Calculated properties

## PdPtCu$_6$ in Fm$\bar{3}$m, No. 225
PET-OMat-S (machine-learned potential) results
polycrystalline shear modulus in the Voigt-Reuss-Hill approximation: 58.35 GPa
polycrystalline Young's modulus (Hill): 156.4 GPa
ω$_{max}$(Γ) of the simulation cell: 244.4 1/cm
energy relative to the composition-weighted average of PtCu$_3$ and PdCu$_3$ in their Pm$\bar{3}$m forms: -5.435 meV atom⁻¹

## cubic perovskite barium metastannate
rigid-ion Morse (force field) results
polycrystalline shear modulus in the Voigt-Reuss-Hill approximation: 92.23 GPa
polycrystalline Young's modulus (Hill): 230.7 GPa
elastic stiffness coefficient c$_{11}$: 267.3 GPa
elastic stiffness coefficient c$_{12}$: 97.52 GPa
elastic stiffness coefficient c$_{44}$: 97.49 GPa
Poisson's ratio (Hill): 0.251
experimental value: shear modulus = 99.9 GPa (ceramic, 298 K, 95% dense), Young's modulus = 244 GPa (ceramic, 298 K, 95% dense), Poisson's ratio = 0.22 (cubic, ceramic)

## CoPdNi in P3m1, No. 156
PET-OMat-S (machine-learned potential) results
polycrystalline shear modulus in the Voigt-Reuss-Hill approximation: 81.57 GPa
polycrystalline Young's modulus (Hill): 213.0 GPa
elastic stiffness coefficient c$_{11}$: 315.4 GPa
elastic stiffness coefficient c$_{12}$: 132.4 GPa
elastic stiffness coefficient c$_{13}$: 103.0 GPa
elastic stiffness coefficient c$_{33}$: 333.9 GPa

## TaNb$_3$C$_4$ in Pm$\bar{3}$m, No. 221
PET-MAD-S 1.6 (machine-learned potential) results
polycrystalline shear modulus in the Voigt-Reuss-Hill approximation: 127.0 GPa
polycrystalline Young's modulus (Hill): 320.1 GPa
ω$_{max}$(Γ) of the simulation cell: 484.2 1/cm
energy relative to the composition-weighted average of TaC and NbC in their Fm$\bar{3}$m forms: -10.35 meV atom⁻¹